Computed values

Y2Ni12P7 (P-6), structure optimized with r2SCAN
functional: DFT-r2SCAN
product of bulk resistivity and electron mean free path for current along a, with constant mean free path: 56.7 ×10⁻¹⁶ Ω m²
c-axis ρ₀λ figure of merit in the constant-mean-free-path approximation: 13.8 ×10⁻¹⁶ Ω m²
ρλ (constant λ, from direction-averaged σ): 27.8 ×10⁻¹⁶ Ω m²

an isolated pair of neutral Be and Co atoms, lowest electronic state found, head-on collision, by centre-of-mass energy
functional: scalar-relativistic MP2
remark: not checked against measurements
minimum approach distance at an energy of 30 eV: 0.859 Å
minimum approach distance at an energy of 100 eV: 0.649 Å
minimum approach distance at an energy of 300 eV: 0.4617 Å
minimum approach distance at an energy of 1000 eV: 0.2895 Å
minimum approach distance at an energy of 3000 eV: 0.1749 Å

Nb_W with an adjacent Se vacancy in freestanding single-layer 2H-WSe2
functional: DFT-HSE06
remark: not checked against measurements
association energy (neutral defects, energy cost of separating the pair): 0.11 eV

cation-codoped polar orthorhombic ZrO2 containing Mg (3.12% of cation sites) and W (3.12% of cation sites), fully relaxed, one Zr30MgWO64 special quasirandom structure (SQS), single-domain, x_1 along the long axis and x_3 along P, with P referenced to fluorite
functional: DFT-r2SCAN
remark: not checked against measurements
elastic modulus C44: 82 GPa
elastic modulus C55: 76 GPa
elastic modulus C66: 112 GPa

amorphous InGaZnO4, O atom (bonded to 1 In, 1 Ga and 2 Zn; 3.96 Å from the defect) at interstitial H (charge +1; as a hydroxyl; nearest metals Ga at 2.4 Å, Ga at 2.5 Å, Zn at 2.7 Å, Ga at 3.0 Å and Ga at 3.1 Å)
functional: DFT-r2SCAN
remark: not checked against measurements; a learned potential made the glass; without the cell's charged background, about 0.2 eV higher per unit of positive charge; with the core hole its sign may differ
initial-state contribution to the O 1s binding energy shift from the average over O atoms in the defect-free film: 0.84 eV
O 1s binding energy shift without final-state effects, relative to the same atom in the absence of the defect: 0.05 eV

amorphous TiO2 surface with an OH density of 4.1 nm⁻², reaction Ru(dmbd)(CO)3 → Ru(dmbd)(CO)2* + CO (Ru(dmbd)(CO)3 = tricarbonyl(2,3-dimethylbutadiene)ruthenium), lateral cell area: 1.46 nm²
functional: r2SCAN+rVV10
remark: one patch of a glass that a learned potential made
dTS(Ru–O) of the bond formed in the reaction: 2.57 Å
dTS(Ru–C) of the bond cleaved in the reaction: 2.57 Å
lower limit on the imaginary-mode wavenumber at the TS: 86 1/cm
ZPE contribution to the energy of the transition state measured from the separated reactants: -0.03 eV

polar o-phase (Pca21) HfO2 (011) film with 8 layers of metal ions and vacuum on both sides, polar axis: c, adsorbed NH3: 1 per face, cell area: 37 Å²
functional: r2SCAN+rVV10
remark: not checked against measurements; it may have no barrier to the lower form; only metastable
interlayer separation Δz between cation planes 1 and 2 (plane 1 at the positive polar surface): 1.439 Å
interlayer separation Δz between cation planes 2 and 3 (plane 1 at the positive polar surface): 1.971 Å
interlayer separation Δz between cation planes 3 and 4 (plane 1 at the positive polar surface): 1.719 Å
interlayer separation Δz between cation planes 4 and 5 (plane 1 at the positive polar surface): 1.868 Å
interlayer separation Δz between cation planes 5 and 6 (plane 1 at the positive polar surface): 1.699 Å
interlayer separation Δz between cation planes 6 and 7 (plane 1 at the positive polar surface): 1.904 Å

reaction CH2CHCHCHO* + O* → CH2CHCHCO* + OH* on the Ir(211) surface
functional: rev-vdW-DF2
remark: a much lower path may exist
C–H distance in the transition state, breaking bond: 1.49 Å
H-O bond length in the transition state (forming bond): 1.14 Å
magnitude of the TS imaginary frequency with the slab atoms held fixed: 1009 1/cm
net Bader charge of the adsorbate at the transition state: -0.98 e
ZPE difference between transition state and initial state: -0.16 eV

gas-phase dissociative electron attachment e⁻ + AlMe2(OSiH3) → AlMe(OSiH3) + CH3⁻
functional: ωB97M-V//ωB97X-D3(BJ)
remark: not checked against measurements
thermochemical onset at 0 K: 3.57 eV

interfacial Ti in the Ru(0001)/N-TiN(111) coincidence interface (N-terminated TiN), area per solute 1.01 nm², supercell with 16:13 surface cells, rotation angle 13.9°, in-plane strains in TiN of 0.3% and 0.3%
functional: DFT-PBEsol
remark: the same calculation in r2SCAN missed its lab check; an idealized interface, with no sites tried inside the TiN
free-surface minus interface segregation energy per solute atom (Rice-Wang, negative = embrittling), with the solute on the Ru fracture surface: 1.83 eV

gaseous PH(iPr), name: hydrido(isopropyl)phosphorus
functional: CCSD(T)//ωB97X-D3(BJ)
remark: not checked against measurements
vertical IE: 8.61 eV
adiabatic ionization potential with rearrangement of the cation: 7.82 eV
vertical electron affinity: 0.97 eV
adiabatic electron affinity: 1.06 eV
anion vertical electron detachment energy (VEDE): 1.06 eV

the reaction Mo((CH3)3CN)N* → MoN* + (CH3)3CN* on Mo/N-terminated β-Mo2N(001)
functional: r2SCAN+rVV10//rev-vdW-DF2
remark: this method puts whole depositions too far uphill; the program warned about an electronic state
reaction energy with each species adsorbed separately: 0.65 eV

OH-terminated amorphous SiO2 (4.1 OH nm⁻²), surface Si atom (bonded to 4 O, and to N of the adsorbate; 1.5 Å below the adsorbate-free surface's top heavy atom) beside intact adsorbed Al(NMe2)3, 0.69 nm⁻² coverage
functional: HSE06 ΔSCF on r2SCAN+rVV10 geometries
remark: its lab check passed, but had no case like this; one small patch, and a learned potential made the glass; the surface is metastable, as it has a lower form; at best metastable, as a reacted form is lower
binding energy Eb of the silicon 2p3/2 level with respect to the vacuum level of the surface without adsorbates (calibrated to one measured line): 108.74 eV
Si 2p3/2 binding energy shift relative to the substrate peak: -0.17 eV

amorphous Ga-Zn-O with Ga:Zn = 1:5, Ga atom (with a share of the trapped electrons; neighbours O at 1.83, 1.89 and 1.90 Å; nearest metal Zn at 2.60 Å; 1.55 Å from the defect) at an O vacancy (charge 0; the missing O was bonded to 1 Ga and 2 Zn; nearest metals Ga at 1.6 Å, Zn at 1.6 Å, Zn at 1.7 Å, Zn at 3.2 Å and Ga at 3.3 Å)
functional: DFT-r2SCAN
remark: a learned potential made the glass
ns(defect) − ns(no defect) within the same atom's sphere: 0.05

a-Al3O3N, one He atom
functional: PBE0-D3(BJ) on r2SCAN+rVV10 geometries
remark: not checked against measurements; a learned potential made the glass
5-cell median of the bottleneck energy on the easiest permeation path through the glass, relative to the permeant in vacuum: 1.83 eV
activation energy for diffusion, from the most stable site to the top of the easiest path through the glass (median of 5 cells): 1.54 eV

gas-phase dissociation Ag(allyl)⁻ → Ag⁻ + allyl
functional: ωB97M-V//ωB97X-D3(BJ)
remark: not checked against measurements
E_diss at 0 K: 0.90 eV